With r2SCAN molecular dynamics, we obtain for the recoil ejection of Al from the surface of bare α-Al2O3(1-102) (PKA: Al with 5 Al–O bonds to the surface, depth from topmost atom: 0.41 Å, direction: outward normal, cell: 1.22 nm², temperature: 0 K) (remark: not checked against measurements) a residual outward Ek of escaped Al (est., E_recoil = 19.8 eV) of 0.34 eV and a residual outward Ek of escaped Al (est., E_recoil = 22.51 eV) of 4.00 eV.